Computed values

r²SCAN predicts that a TiN(001)/a-Ta2O5/TiN(001) sandwich structure with 5.2 additional oxygen atoms per square nanometre (IF1) (remark: one small model of the interface) has an areal density of N-Ta bonds from electrode to oxide of 0.9 per nm², a mean length of N-Ta bonds from electrode to oxide of 2.81 Å, an areal density of Ti-O bonds from electrode to oxide of 11.2 per nm² and a mean length of Ti-O bonds from electrode to oxide of 1.88 Å.